Computed values

Calculations on Y8CSe4S3 (R-3m) with r²SCAN yield a mean Bader atomic volume of yttrium of 15.5 Å³, a mean Bader atomic volume of carbon of 22.2 Å³, a mean Bader atomic volume of selenium of 31.4 Å³ and a mean Bader atomic volume of sulfur of 26.9 Å³.
With r²SCAN+U, we obtain for Ni2CoTi3(PO4)6 (P1) a mean Bader atomic volume of nickel of 10.3 Å³, a mean Bader atomic volume of cobalt of 8.8 Å³, a mean Bader atomic volume of titanium of 6.8 Å³, a mean Bader atomic volume of phosphorus of 2.8 Å³ and a mean Bader atomic volume of oxygen of 15.0 Å³.
Calculations on Bi3SnSe6 (P21/m) with r²SCAN+rVV10 yield a mean Bader atomic volume of bismuth of 24.4 Å³, a mean Bader atomic volume of tin of 23.1 Å³ and a mean Bader atomic volume of selenium of 32.6 Å³.
Calculations on orthorhombic Sn8AlSr4 (Pmm2, No. 25) with r²SCAN yield a mean Bader atomic volume of strontium of 21.2 Å³, a mean Bader atomic volume of aluminum of 16.4 Å³ and a mean Bader atomic volume of tin of 38.7 Å³.
Calculations on orthorhombic Ag3NiLa4 (Pmm2, No. 25) with r²SCAN yield a mean Bader atomic volume of lanthanum of 26.2 Å³, a mean Bader atomic volume of nickel of 24.2 Å³ and a mean Bader atomic volume of silver of 29.9 Å³.
Calculations on orthorhombic SnIr2Mg8 (Immm, No. 71) with r²SCAN yield a mean Bader atomic volume of magnesium of 6.8 Å³, a mean Bader atomic volume of iridium of 52.2 Å³ and a mean Bader atomic volume of tin of 50.3 Å³.
With r²SCAN, we obtain for orthorhombic Al4CO4 (Cmc2_1, No. 36) a mean Bader atomic volume of aluminum of 4.0 Å³, a mean Bader atomic volume of carbon of 26.4 Å³ and a mean Bader atomic volume of oxygen of 17.2 Å³.
Calculations on monoclinic TaTiYO6 (P2_1/c, No. 14) with r²SCAN yield a mean Bader atomic volume of yttrium of 11.9 Å³, a mean Bader atomic volume of titanium of 7.2 Å³, a mean Bader atomic volume of tantalum of 9.2 Å³ and a mean Bader atomic volume of oxygen of 12.9 Å³.
With r²SCAN+rVV10, we obtain for orthorhombic Bi4SnCa3 (Pmn2_1, No. 31) a mean Bader atomic volume of calcium of 15.5 Å³, a mean Bader atomic volume of tin of 31.9 Å³ and a mean Bader atomic volume of bismuth of 40.9 Å³.
With r²SCAN, we obtain for β-Y2NCl3 a mean Bader atomic volume of yttrium of 14.0 Å³, a mean Bader atomic volume of nitrogen of 17.9 Å³ and a mean Bader atomic volume of chlorine of 29.9 Å³.
Calculations on tetragonal AgPd12Fe3 (P4/mmm, No. 123) with r²SCAN yield a mean Bader atomic volume of iron of 10.7 Å³, a mean Bader atomic volume of palladium of 15.6 Å³ and a mean Bader atomic volume of silver of 15.1 Å³.
With r²SCAN, we obtain for cubic InPdRuZr (F-43m, No. 216) a mean Bader atomic volume of zirconium of 13.2 Å³, a mean Bader atomic volume of ruthenium of 20.5 Å³, a mean Bader atomic volume of palladium of 19.0 Å³ and a mean Bader atomic volume of indium of 16.5 Å³.
With r²SCAN+U, we obtain for gaudefroyite (Ca4Mn3O15B3C) a mean Bader atomic volume of calcium of 12.0 Å³, a mean Bader atomic volume of manganese of 7.8 Å³, a mean Bader atomic volume of boron of 1.6 Å³, a mean Bader atomic volume of carbon of 2.9 Å³ and a mean Bader atomic volume of oxygen of 13.9 Å³.
Calculations on monoclinic Ti6Ca2O11N2 (Cm, No. 8) with r²SCAN yield a mean Bader atomic volume of calcium of 13.4 Å³, a mean Bader atomic volume of titanium of 7.2 Å³, a mean Bader atomic volume of oxygen of 14.3 Å³ and a mean Bader atomic volume of nitrogen of 15.0 Å³.
Calculations on C17H16BrClN2Pt (P-1) with r²SCAN+rVV10 yield a mean Bader atomic volume of nitrogen of 11.4 Å³, a mean Bader atomic volume of hydrogen of 6.3 Å³, a mean Bader atomic volume of platinum of 21.5 Å³, a mean Bader atomic volume of carbon of 10.4 Å³, a mean Bader atomic volume of bromine of 39.4 Å³ and a mean Bader atomic volume of chlorine of 32.3 Å³.
With r²SCAN, we obtain for orthorhombic Pd2ZrSc (Cmcm, No. 63) a mean Bader atomic volume of scandium of 10.7 Å³, a mean Bader atomic volume of zirconium of 14.9 Å³ and a mean Bader atomic volume of palladium of 24.1 Å³.
Calculations on FrSnBr3 (Pm-3m) with r²SCAN+rVV10 yield a mean Bader atomic volume of francium of 47.4 Å³, a mean Bader atomic volume of tin of 21.9 Å³ and a mean Bader atomic volume of bromine of 41.1 Å³.
With r²SCAN, we obtain for La3AmZr4O14 (R-3m) a mean Bader atomic volume of lanthanum of 18.2 Å³, a mean Bader atomic volume of americium of 17.9 Å³, a mean Bader atomic volume of zirconium of 10.2 Å³ and a mean Bader atomic volume of oxygen of 14.3 Å³.
With r²SCAN, we obtain for hexagonal Ti2SiN (P6_3/mmc, No. 194) a mean Bader atomic volume of titanium of 9.1 Å³, a mean Bader atomic volume of silicon of 19.6 Å³ and a mean Bader atomic volume of nitrogen of 11.1 Å³.
With r²SCAN+rVV10, we obtain for orthorhombic LiCsO (Cmce, No. 64) a mean Bader atomic volume of cesium of 34.3 Å³, a mean Bader atomic volume of lithium of 3.2 Å³ and a mean Bader atomic volume of oxygen of 20.5 Å³.
Calculations on Nd2TeO6 (P212121) with r²SCAN yield a mean Bader atomic volume of neodymium of 16.8 Å³, a mean Bader atomic volume of tellurium of 8.5 Å³ and a mean Bader atomic volume of oxygen of 14.7 Å³.
With r²SCAN, we obtain for monoclinic CdLa2O4 (C2/m, No. 12) a mean Bader atomic volume of lanthanum of 18.8 Å³, a mean Bader atomic volume of cadmium of 20.9 Å³ and a mean Bader atomic volume of oxygen of 15.6 Å³.
With r²SCAN, we obtain for tetragonal CuLiTe (P4/nmm, No. 129) a mean Bader atomic volume of lithium of 3.9 Å³, a mean Bader atomic volume of copper of 14.9 Å³ and a mean Bader atomic volume of tellurium of 38.5 Å³.
Calculations on rhombohedral Cu4LaP2 (R-3m, No. 166) with r²SCAN yield a mean Bader atomic volume of lanthanum of 21.2 Å³, a mean Bader atomic volume of copper of 12.0 Å³ and a mean Bader atomic volume of phosphorus of 18.9 Å³.